First-principles data

Compound; Space group; Theory; Result
Mg₂Pd₃Au₃; Pmmm; r2SCAN meta-GGA; "imaginary part of the dielectric constant due to interband transitions at 3 eV 9.1; imaginary part of the dielectric constant due to interband transitions at 5 eV 4.8"
Hf₂WMn₃; R-3m; r2SCAN meta-GGA; "magnitude of the Hf spin magnetic moment with spin-orbit coupling 0.46 Bohr magnetons; magnitude of the W spin magnetic moment with spin-orbit coupling 0.49 Bohr magnetons; magnitude of the Mn spin magnetic moment with spin-orbit coupling 2.06 Bohr magnetons; total m_s (with SOC) 3.80 μB per formula unit"
La₂CeBr₆; C2/m; r2SCAN+rVV10; electron effective mass 1.30 m0
CaPtSi₃; I4mm; r2SCAN meta-GGA; "mean Ca Bader volume 13.1 Å3; mean Pt Bader volume 26.8 Å3; mean Si Bader volume 16.0 Å3"
Rb2AgNbSe4; Fddd; HSE06 hybrid DFT; "calculated smallest direct gap 2.65 eV; calculated E_g (with SOC) 2.59 eV"
RbAs₂S₄; P-1; r2SCAN+rVV10; "45 component of the elastic stiffness tensor in Voigt notation 4.1 GPa; 46 component of the elastic stiffness tensor in Voigt notation 0.1 GPa; 56 component of the elastic stiffness tensor in Voigt notation 4.9 GPa"
CaLuCuSe₃; Cmcm; r2SCAN meta-GGA; "distance to the convex hull 3 meV/atom; atomization energy per atom 4.67 eV atom⁻¹; mass per unit volume 6.32 g cm⁻³"
Ru₂Rh₂Pt; P-3m1; r2SCAN meta-GGA; "4d orbital population per Ru atom (occupied states) 7.1; centre of gravity of the occupied Ru 4d states with respect to the Fermi energy -3.53 eV; 4d orbital population per Rh atom (occupied states) 8.1; centre of gravity of the occupied Rh 4d states with respect to the Fermi energy -3.13 eV; 5d orbital population per Pt atom (occupied states) 8.9; centre of gravity of the occupied Pt 5d states with respect to the Fermi energy -3.70 eV"
BaNi₂Si₂; I4/mmm; r2SCAN meta-GGA; calculated VBM–CBM gap 0.00 eV
Zn2AlO2N; Cmc21; r2SCAN meta-GGA; "2p orbital population per N atom (occupied states) 4.8; occupied N 2p band centre relative to the VBM -1.76 eV"
Sr2EuSbO6; P21/c; r2SCAN meta-GGA; "average Sr Bader charge 1.62 e; average Eu Bader charge 2.06 e; average Sb Bader charge 3.04 e; average O Bader charge -1.39 e"
V₃Mo₂Pd; P4/mmm; r2SCAN meta-GGA; "partial DOS of V 3d states at E_F per eV and V atom 0.88; partial DOS of Mo 4d states at E_F per eV and Mo atom 0.37; partial DOS of Pd 4d states at E_F per eV and Pd atom 0.34"
Sc2Mg2Ni; I4/mmm; r2SCAN meta-GGA; bulk modulus B 60 GPa
NaIn₂AlF₆; Fm-3m; HSE06 hybrid DFT; "calculated smallest direct gap 4.13 eV; calculated E_g (with SOC) 4.10 eV"
AgBrCl; Cm; r2SCAN+rVV10; "EFG V_zz (Ag) -3.92 ×10²¹ V/m²; electric field gradient asymmetry η at the silver nucleus 0.30; EFG V_zz (Br) -31.7 ×10²¹ V/m²; electric field gradient asymmetry η at the bromine nucleus 0.15; magnitude of the Br quadrupole coupling constant 236 MHz; highest-frequency Br NQR line 119 MHz"
NbGaAl; Cmcm; r2SCAN meta-GGA; "imaginary part of the dielectric constant due to interband transitions at 3 eV 17; imaginary part of the dielectric constant due to interband transitions at 5 eV 17"
Ca₂LaUS₆; R3; r2SCAN+rVV10; ΔH_f -2.10 eV atom⁻¹
TiIr₄Zn₂Ge; P4/mmm; r2SCAN meta-GGA; "3d orbital population per Ti atom (occupied states) 2.9; centre of gravity of the occupied Ti 3d states with respect to the Fermi energy -3.48 eV; 5d orbital population per Ir atom (occupied states) 8.2; centre of gravity of the occupied Ir 5d states with respect to the Fermi energy -3.67 eV; 3d orbital population per Zn atom (occupied states) 10; centre of gravity of the occupied Zn 3d states with respect to the Fermi energy -7.91 eV"
BaLaCuSi3; Fmmm; r2SCAN meta-GGA; "spectral reflectance R(λ) at 450 nm 44 %; spectral reflectance R(λ) at 550 nm 42 %; spectral reflectance R(λ) at 633 nm 44 %; spectral reflectance R(λ) at 650 nm 43 %"
CsNiCr₂O₈; P-1; r2SCAN+U; electron effective mass 9.90 m0
Sr2Ag(PO4)2; C2/m; HSE06 hybrid DFT; size of the largest magnetic moment inside any silver atomic sphere 0.52 Bohr magnetons
Ba₂ThF₈; I4/mmm; r2SCAN meta-GGA; calculated VBM–CBM gap 7.54 eV
Ca2Pt4Zn3Ge; P-4m2; r2SCAN meta-GGA; "imaginary part of the dielectric constant due to interband transitions at 0.5 eV 72; imaginary part of the dielectric constant due to interband transitions at 0.75 eV 44; imaginary part of the dielectric constant due to interband transitions at 1 eV 39; imaginary part of the dielectric constant due to interband transitions at 1.25 eV 36; imaginary part of the dielectric constant due to interband transitions at 1.5 eV 28; imaginary part of the dielectric constant due to interband transitions at 2 eV 15"
HfZn₂Ge; P4/mmm; r2SCAN meta-GGA; average imaginary part of the interband relative permittivity (800–2500 nm) 14
Eu2Zn(BO3)2; C2/m; r2SCAN meta-GGA; "m_h* along a 6.5 m0; b-axis hole mass m_h,b 13 m0"
RbUOsO₆; Imma; r2SCAN meta-GGA; asymptotic Curie temperature -509 K
C₄H₆FKN₂O₆S; P-1; HSE06 hybrid DFT; calculated VBM–CBM gap 5.70 eV
Y₂ScRh₃; Cmmm; r2SCAN meta-GGA; mean atomic volume 18.8 Å^3/atom
Ta₄Mn₃Ru; Pmmm; r2SCAN meta-GGA; "44 component of the elastic stiffness tensor in Voigt notation 173 GPa; 55 component of the elastic stiffness tensor in Voigt notation 107 GPa; 66 component of the elastic stiffness tensor in Voigt notation 104 GPa"
Na₂B₂O₄(OH)₄·6H₂O; P-1; r2SCAN+rVV10 shifted to the HSE06 gap; "direct-transition absorption onset at α = 1 × 10⁴ cm⁻¹ 6.82 eV; calculated blueshift of the absorption onset from the bandgap 0.33 eV; direct-transition absorption onset at α = 10 × 10⁴ cm⁻¹ 8.54 eV; α at 589 nm (direct transitions only) 0.00 per μm; limiting efficiency of a 0.5-micrometre-thick solar cell based on the direct absorption spectrum 0.0 %"
Na₃VO₄·3H₂O; R3; r2SCAN meta-GGA; electron effective mass 8.60 m0
TlPbMn2Cl8; P-3; r2SCAN+U+rVV10; "effective density of states for holes at T = 300 K 4.1e+20 per cm³; energy offset ΔE to the next same-spin valence band 0.00 eV; energy distance to the opposite-spin VBM 0.15 eV"